First-principles data

| formula | case | method | remark | lattice thermal conductivity at 300 K (1e17 defects/cm³) [W/(m K)] | lattice thermal conductivity at 300 K (1e18 defects/cm³) [W/(m K)] | lattice thermal conductivity at 300 K (1e19 defects/cm³) [W/(m K)] | lattice thermal conductivity at 300 K (1e20 defects/cm³) [W/(m K)] |
|---|---|---|---|---|---|---|---|
| β-SiC | Fe_i center, uncharged, 2 unpaired e⁻ | HSE06 (partly with r2SCAN force constants) + T-matrix and Boltzmann transport | the same calculation in r2SCAN missed its lab check; leaves out scattering by the defect's spin or reorientation; may not be converged in the phonon mesh; from a small supercell, whose images affect the defect strongly | 537 | 508 | 389 | 200 |